According to PBEsol, Pt at the Σ9 (114)[1-10] symmetric tilt grain boundary in bcc Mo (one solute atom per 0.84 nm²) (remark: the same calculation in r2SCAN missed its lab check) has a ΔE_seg for the most stable segregation site, bulk Mo substitutional reference (negative = attractive) of -1.31 eV.